{"compound": "PdNiGe2", "space_group": "Pmc2_1", "system": "(010) face, 18.0 Å film", "method": "BLYP", "density of states within about 0.2 eV of the Fermi level [states/eV per atom]": 0.422}
{"compound": "fcc Ir", "system": "(001) face, 9.6 Å film", "method": "PBE+rVV10L", "density of states within about 0.2 eV of the Fermi level [states/eV per atom]": 1.011}
{"compound": "CoPd2Ni", "space_group": "Pmm2", "system": "(110) face, 6.4 Å film", "method": "WC", "density of states within about 0.2 eV of the Fermi level [states/eV per atom]": 1.309, "spin polarisation near the Fermi level [%]": -72.43, "largest spin moment on one atom [μB]": 2.060}
{"compound": "Ni3Sn4", "space_group": "C2/m", "system": "(001) face, 5.0 Å film", "method": "r²SCAN", "density of states within about 0.2 eV of the Fermi level [states/eV per atom]": 0.657}
{"compound": "ZrFePdSi2", "space_group": "I-4m2", "method": "PBE+rVV10L", "density of states within about 0.2 eV of the Fermi level [states/eV per atom]": 0.550}
{"compound": "L10 CoPt", "space_group": "P4/mmm", "system": "(110) face, 5.6 Å film", "method": "PBEsol", "density of states within about 0.2 eV of the Fermi level [states/eV per atom]": 1.624, "spin polarisation near the Fermi level [%]": -71.01, "largest spin moment on one atom [μB]": 2.121}
{"compound": "AuGa", "system": "(001)-oriented film, about 13 Å thick, with Zn for the outermost Ga", "method": "PBEsol", "density of states within about 0.2 eV of the Fermi level [states/eV per atom]": 0.283}
{"compound": "CuSnO2", "space_group": "P4mm", "method": "PBE+D3(BJ)", "density of states within about 0.2 eV of the Fermi level [states/eV per atom]": 0.461, "mean Fermi velocity [10⁵ m/s]": 3.224}